First-principles data

ωB97M-V/SMD//B3LYP-D4 predicts that the aqueous cleavage of the Si-Si bond of SiHF-Si on an edge of a ten-atom silicon cage capped with H, as on a (100) face (a cluster model of silicon), by HF2⁻ with NH4⁺ (explicit solvation by 3 extra waters, 1 molar etchant in preassociated form, associative channel) (remark: this method missed its lab check; no saddle was found, so a constrained structure stands in for it) has an electronic energy of TS2 (Si–Si bond cleavage) relative to separated reactants of 5.4 kJ mol⁻¹.